Simulation summary

With PBE+U, we obtain for LiFeVF6 (P42nm) a formation energy from the elements of -3.03 eV/atom.
With PBE+U, we obtain for Lu2Gd2C7 (P21/c) a formation energy from the elements of -0.26 eV/atom.
With SevenNet-0 (machine-learned potential), we obtain for BaTi2HfO6 (P4/mmm) a formation energy from the elements of -2.77 eV/atom.
Calculations on LiCu3In2 (P-3m1) with MACE-MPA-0 (machine-learned potential) yield a formation energy from the elements of 0.07 eV/atom.